According to PET-OMat-S (machine-learned potential), BiZrSc [P4/nmm] has a lowest zone-centre optic mode frequency (negative when imaginary) of 58.05 cm-1. According to DFT-PBEsol, Ni3Co [P4/nmm] (remark: without LO-TO splitting) has a top zone-centre optical mode of 300 cm-1. At the SCAN level, SnZrBa2O6 [P4/mmm] shows a second-order elastic constant C13 of 90.65 GPa, a second-order elastic constant C33 of 322.4 GPa, a second-order elastic constant C44 of 98.84 GPa, a polycrystalline Poisson's ratio ν (Hill average) of 0.239, a polycrystalline longitudinal sound velocity of 6.786 km s⁻¹ and a polycrystalline transverse sound velocity of 3.973 km s⁻¹. According to PET-OMAD-S (machine-learned potential), Zn3BeTe3S [R3m] has a second-order elastic constant C44 of 23.75 GPa, a polycrystalline Poisson's ratio ν (Hill average) of 0.292, a polycrystalline longitudinal sound velocity of 4.173 km s⁻¹, a polycrystalline transverse sound velocity of 2.261 km s⁻¹ and a θD from elastic constants of 259.9 K. According to RS-DDH, SnMg2O4 [C2/m] (uniaxial [100] strain of +1.5%) has a calculated E_gap of 5.04 eV. At the DFT-PBEsol level, Tl3AsS3 [R3m] shows a lowest zone-centre optic mode frequency (negative when imaginary) of 23.88 cm-1. At the hybrid DFT (HSE06) level, Ga2Al2PAs3 [P3m1] shows a lattice constant a of 3.972 Å, a length of lattice vector c of 13.06 Å, a mass per unit volume of 4.180 g/cm³, an average nearest-neighbor distance of 2.425 Å, a minimum first-shell distance around P of 2.383 Å and a maximum first-shell bond length around phosphorus of 2.409 Å. At the hybrid DFT (HSE06) level, MoNi3 [Pmmn] (+2.4% biaxial strain in the (001) plane) shows a density of states within about 0.2 eV of the Fermi energy of 0.461 states/eV per atom, a strain energy of 16.92 meV atom⁻¹ and a mean in-plane normal stress in the tension-positive convention of 9.745 GPa. At the TM level, SnAgGe2Te4 [P2/m] (remark: doubtful: it includes the strain energy of another functional's geometry) shows a heat of formation of -0.10 eV atom⁻¹. At the PBEsol0+SOC level, WTiNa2N4 [I-4] shows a calculated E_gap of 4.24 eV. At the DFT (r2SCAN) level, ZnLuF5 [C2/c] shows a Zn-site bond length averaged over the 6 nearest neighbours of 2.024 Å. According to LAK, Li3AuCa [I4mm] (remark: doubtful: it includes the strain energy of another functional's geometry) has a heat of formation of -0.33 eV atom⁻¹. At the optB86b-vdW level, PBr2 [P-1] shows an electron effective mass m* of 1.07 m₀. At the MACE-MPA-0 (machine-learned potential) level, CdB2O4 [I4/m] shows a heat of formation of -2.09 eV atom⁻¹. According to DFT (r2SCAN), Ti5WIr4 [P4/mmm] has a density of states within about 0.2 eV of the Fermi energy of 0.902 states/eV per atom. According to DFT (LDA), ZrTiSnS6 [R3] has a heat of formation of -1.16 eV atom⁻¹. At the DFT (r2SCAN) level, Sn8Au2Pd3Ni [Pm] shows a mass per unit volume of 9.525 g/cm³, an average nearest-neighbor distance of 2.707 Å, a lattice constant a of 7.559 Å, a lattice constant b of 4.323 Å, a length of lattice vector c of 9.537 Å and a conventional unit cell angle β of 105.6 °. At the DFT-PBEsol level, CuSeO3 [P21/m] shows a heat of formation of -0.55 eV atom⁻¹. Measurements on CuSeO3 (phase not stated) find a formation enthalpy of -386.9 kJ/mol (single crystal, 298.15 K, solution calorimetry). According to DFT-PBEsol, SnCd3SeTe3 [R3m] has a density of states within about 0.2 eV of the Fermi energy of 0.196 states/eV per atom. According to MS0, Fe4USi4 [I4/m] ((001)-plane biaxial strain: +3.6%, cell clamped out of plane) (remark: not the ground state) has a density of states within about 0.2 eV of the Fermi energy of 0.747 states/eV per atom, an electron spin polarization in an energy window around EF of 46.45 % and a largest on-site spin moment of 2.311 Bohr magnetons. At the DFT (r2SCAN) level, Co3Cr [Pmmm] (remark: doubtful) shows an arithmetic mean of the Voigt and Reuss shear moduli of 94.48 GPa, a modulus of elasticity (Hill average) of 246.5 GPa, a polycrystalline Poisson's ratio ν (Hill average) of 0.305, a polycrystalline longitudinal sound velocity of 6.213 km s⁻¹, a polycrystalline transverse sound velocity of 3.293 km s⁻¹ and a θD from elastic constants of 494.1 K. According to MACE-MPA-0 (machine-learned potential), PdPt2Ru8Mn [Amm2] (remark: not the ground state) has an arithmetic mean of the Voigt and Reuss shear moduli of 160.8 GPa, a modulus of elasticity (Hill average) of 403.6 GPa, a polycrystalline Poisson's ratio ν (Hill average) of 0.255, a polycrystalline longitudinal sound velocity of 6.070 km s⁻¹, a polycrystalline transverse sound velocity of 3.483 km s⁻¹ and a θD from elastic constants of 475.7 K. At the DFT (r2SCAN) level, Sr4Cr3O10 [I4/mmm] (+1.6% biaxial strain in the (001) plane, other dimensions held) (remark: not the ground state) shows a net magnetic moment μ of 0.35 μB per atom. According to r2SCAN+D3(BJ), C10H4As2S2 [P21/c] has a mass per unit volume of 2.086 g/cm³, an average nearest-neighbor distance of 1.322 Å, a lattice constant a of 3.960 Å, a lattice constant b of 9.585 Å, a length of lattice vector c of 14.18 Å and a conventional unit cell angle β of 90.80 °.